Simulation summary

Task: estimate the r²SCAN result for NiRuSi4 (P4/mmm) (remark: doubtful: it includes the strain energy of another functional's geometry).
Answer: energy of mixing from NiSi2 and RuSi2 in the Fm-3m structure -60.53 meV/atom

Q: What does GGA-PBE give for NiRu3Si8 (Pm-3m) (remark: doubtful: the cell and its end members may not have kept one structure)?
A: The energy of mixing from NiSi2 and RuSi2 in the Fm-3m structure is -40.41 meV/atom.